Calculated properties

At the r2SCAN level, ordered Mg0.5Hg0.5Se [P2_1/m, No. 11] shows a cell volume per atom of 24.7 Å³/atom.